Simulation summary

1. HfPd2 in I4/mmm: r2SCAN formation energy per atom -0.82 eV atom⁻¹
2. CrZrSi in P4/nmm: PBE V/N 16.0 Å³/atom